According to r2SCAN meta-GGA, double perovskite MgLa2GeO6 ((0001) plane strained biaxially by -3%, remaining dimensions unchanged) (remark: doubtful: two programs disagree under PBEsol) has a strain energy per atom of 30.58 meV/atom. According to PET-MAD-S 1.6 (machine-learned potential), Sb2O3 (Pccn) (-1.5% uniaxial strain along [001]) has a strain energy per atom of 1.120 meV/atom and a tension-positive uniaxial stress of -1.420 GPa. At the DFT (PBEsol) level, Cs2InBiBr6 (Fm-3m, no. 225) ((001) in-plane biaxial strain of -2%) shows a strain energy per atom of 5.254 meV/atom and a mean in-plane stress σ_∥ (positive = tensile) of -1.000 GPa. According to r2SCAN meta-GGA, TiSn3S8 (R-3m, no. 166) ((11-20) in-plane biaxial strain of +1%) has a strain energy per atom of 1.247 meV/atom and a mean in-plane stress σ_∥ (positive = tensile) of 0.981 GPa. According to PET-OMAD-S (machine-learned potential), ScPd2Ga4 (R-3m, no. 166) (-2% uniaxial strain parallel to [11-20]) has a strain energy per atom of 1.971 meV/atom and a tension-positive uniaxial stress of -1.814 GPa. At the DFT (PBEsol) level, fergusonite LaNbO4 (C2/c, no. 15) (+0.75% [100]/[010] shear strain) shows a strain energy per atom of 0.110 meV/atom and a stress in shear of 0.346 GPa. At the MACE-MPA-0 (machine-learned potential) level, Sc5RhPd4 (P4/mmm, no. 123) ((100) in-plane biaxial strain of -2%) shows a strain energy per atom of 5.649 meV/atom and a mean in-plane stress σ_∥ (positive = tensile) of -2.487 GPa. At the DFT (PBEsol) level, SrRhNiBiSb (P4/nmm, no. 129) (+4.5% [100]/[001] shear strain) (remark: doubtful) shows a strain energy per atom of 4.035 meV/atom. According to SOGGA11, K2NiF4-type Sr2TiO4 (+1.5% [110]/[001] shear strain) has a strain energy per atom of 0.616 meV/atom and a stress in shear of 0.904 GPa. According to DFT (PBEsol), UBi2O6 (P-3m1) (+1.5% biaxial strain in the (0001) plane) has a strain energy per atom of 4.577 meV/atom and a mean in-plane stress σ_∥ (positive = tensile) of 3.532 GPa. According to DFT (PBEsol), Pb4Mg2Se5Te (P-3m1, no. 164) ((11-20) in-plane biaxial strain of +2.4%) has a strain energy per atom of 8.737 meV/atom and a mean in-plane stress σ_∥ (positive = tensile) of 2.112 GPa. According to r2SCAN meta-GGA, In3GaPAs3 (P3m1, no. 156) ((0001) plane strained biaxially by +1.5%, remaining dimensions unchanged) has a strain energy per atom of 5.293 meV/atom and a mean in-plane stress σ_∥ (positive = tensile) of 2.126 GPa. According to r2SCAN meta-GGA, SrCu2GeS4 (P3221) (+4.5% uniaxial strain along [11-20]) has a strain energy per atom of 10.16 meV/atom and a tension-positive uniaxial stress of 3.553 GPa. At the PET-MAD-S 1.6 (machine-learned potential) level, NbWGe2Si2 (C2/m, no. 12) ((001) in-plane biaxial strain of +0.8%) shows a strain energy per atom of 2.240 meV/atom and a mean in-plane stress σ_∥ (positive = tensile) of 2.994 GPa. According to DFT (PBEsol), Mg2Zn3O5 (Imm2, no. 44) ((001) in-plane biaxial strain of -4.5%) has a strain energy per atom of 17.40 meV/atom and a mean in-plane stress σ_∥ (positive = tensile) of -5.453 GPa. According to PET-MAD-S 1.6 (machine-learned potential), Ba4AsS3 (Pm-3m) (+3.6% biaxial strain in the (111) plane) has a strain energy per atom of 19.28 meV/atom and a mean in-plane stress σ_∥ (positive = tensile) of 2.396 GPa. At the r2SCAN meta-GGA level, InSb (Pmna, no. 53) (+3% [001] uniaxial strain, lateral dimensions fixed) (remark: doubtful) shows a strain energy per atom of 7.623 meV/atom. According to PET-OMat-S (machine-learned potential), MgTi3Ru4 (R-3m) (+2% biaxial strain in the (0001) plane) has a strain energy per atom of 9.660 meV/atom and a mean in-plane stress σ_∥ (positive = tensile) of 5.157 GPa. At the r²SCAN+D3(BJ) level, C14H14N4O6 (P-1) (-1.5% uniaxial strain along [100]) shows a strain energy per atom of 0.091 meV/atom and a tension-positive uniaxial stress of -0.203 GPa. At the SevenNet-0+D3(BJ) (machine-learned potential) level, β-GaSe (P63/mmc) (+1% uniaxial strain along [0001]) shows a strain energy per atom of 0.304 meV/atom and a tension-positive uniaxial stress of 0.383 GPa. According to DFT (PBEsol), a 2D form of ScAlCl6 (strained +0.75% along both in-plane axes) has a strain energy per atom of 0.511 meV/atom and an average in-plane stress (tensile positive) of 0.295 N/m. According to r2SCAN meta-GGA, Ti3Fe2Pd (P4/mmm, no. 123) ((001) in-plane biaxial strain of +3%) (remark: doubtful) has a strain energy per atom of 17.98 meV/atom. According to PET-MAD-S 1.6 (machine-learned potential), rutile TaO2 (P42/mnm, no. 136) (+2.25% [100] uniaxial strain, lateral dimensions fixed) has a strain energy per atom of 5.655 meV/atom and a tension-positive uniaxial stress of 6.841 GPa. According to PET-OMat-S (machine-learned potential), Co5Pd2Ni5 (C2/m, no. 12) ((010) in-plane biaxial strain of -1%) has a strain energy per atom of 1.771 meV/atom and a mean in-plane stress σ_∥ (positive = tensile) of -2.498 GPa. According to PET-OMat-S (machine-learned potential), Ti2Te3 (R-3, no. 148) ((10-10) in-plane biaxial strain of -3%) has a strain energy per atom of 14.00 meV/atom and a mean in-plane stress σ_∥ (positive = tensile) of -3.070 GPa. According to r²SCAN+D3(BJ), Y3Pd2In3 (P-62m) (-1.6% biaxial strain in the (0001) plane) (remark: doubtful) has a strain energy per atom of 5.009 meV/atom. According to PET-MAD-S 1.6 (machine-learned potential), Cd4GeSiO8 (P2/m, no. 10) ((010) plane strained biaxially by +2.4%, remaining dimensions unchanged) has a strain energy per atom of 16.90 meV/atom and a mean in-plane stress σ_∥ (positive = tensile) of 9.504 GPa. At the PET-OMat-S (machine-learned potential) level, Eu2O2Se (P-3m1, no. 164) (+1.5% uniaxial strain parallel to [11-20]) shows a strain energy per atom of 1.088 meV/atom and a tension-positive uniaxial stress of 1.237 GPa. At the DFT (PBEsol) level, Ba4PbSeI2 (P2/m, no. 10) ((001) in-plane biaxial strain of -3%) shows a strain energy per atom of 8.132 meV/atom and a mean in-plane stress σ_∥ (positive = tensile) of -1.044 GPa. At the PET-OMAD-S (machine-learned potential) level, 21H-SiC (P3m1) (-3% biaxial strain in the (0001) plane) shows a strain energy per atom of 35.02 meV/atom and a mean in-plane stress σ_∥ (positive = tensile) of -19.03 GPa. At the HSE06 hybrid DFT level, AgZnIn2 (R-3m, no. 166) ((0001) in-plane biaxial strain of +1.2%) shows a strain energy per atom of 2.195 meV/atom and a mean in-plane stress σ_∥ (positive = tensile) of 1.213 GPa. According to PET-OMat-S (machine-learned potential), CsY2TlTe4 (P-6m2, no. 187) ((0001) in-plane biaxial strain of +1.2%) has a strain energy per atom of 1.671 meV/atom and a mean in-plane stress σ_∥ (positive = tensile) of 0.589 GPa.